At the rev-vdW-DF2 level, ring-C6 adsorbed on Rh(111) (ring-C6: a ring of bare carbon atoms) shows a shortest bond from adsorbate C to surface Rh of 2.01 Å and a longest C-C bond length within the adsorbate of 1.45 Å.